Computed values

| compound | space group | case | functional | result |
|---|---|---|---|---|
| CsPbTlBr6 | P312 | (11-20) surface, 3.8 Å film | HSE06 hybrid DFT | theoretical band gap 3.05 eV |
| CaPd4Au8 | #12 | - | r2SCAN+rVV10 | density of states within about 0.4 eV of the Fermi level 0.366 states/eV per atom |
| InGa5Sb6 | #3 | tin incorporated on the gallium sublattice (site 2 of 3), substitution level 1/10 | HSE06 hybrid DFT | theoretical widest gap near the Fermi level 0.248 eV; theoretical gap between filled and empty levels 0.000 eV |
| AuCu3 | #47 | (110) slab, 8.6 Å thin film | MS0 | work function 4.94 eV |